Simulation summary

crystal & space group & method & result \\
\hline
cubic calcium yttrium rhenium hydride (CaYReH₆) & F4̄3m & HSE06 & calculated band-gap energy 3.02 eV \\
cubic copper titanium telluride (Cu₄TiTe₄) & P4̄3m & r²SCAN & ΔHf -0.34 eV atom⁻¹ \\
Cs7Au5O2 & Immm & r2SCAN+rVV10 & net magnetization 0.00 Bohr magnetons per atom \\
alpha-Zr₂N₂S & - & r²SCAN & net magnetization 0.00 Bohr magnetons per atom \\
LiSr2Be2N3 & Immm & r2SCAN+rVV10 & ΔHf -0.94 eV atom⁻¹ \\
hexagonal cesium nickel tungsten chloride (CsNiWCl₆) & P6̄m2 & r2SCAN+U+rVV10 & D_calc 3.67 g/cm³; signed distance to the hull of all other phases (positive above) 52 meV per atom \\
rhombohedral cobalt iron scandium oxide (CoFeSc₂O₆) & R3 & PBE & net magnetization 0.00 Bohr magnetons per atom \\
tetragonal uranium nickel silicide (UNi₂Si₂) & I4/mmm & r²SCAN & D_calc 9.15 g/cm³; signed distance to the hull of all other phases (positive above) -95 meV per atom; cohesive energy per atom 5.52 eV atom⁻¹; DOS(EF) 0.56 per eV per atom \\